Simulation summary

We ran RPBE on Zn at the Σ5 (210)/[001] symmetric tilt GB in body-centred cubic Mo (solute concentration at the boundary of 1 atom/0.89 nm²) (remark: the same calculation in r2SCAN missed its lab check) and found that its ΔE_seg for the most stable segregation site, bulk Mo substitutional reference (negative = attractive) is -0.52 eV.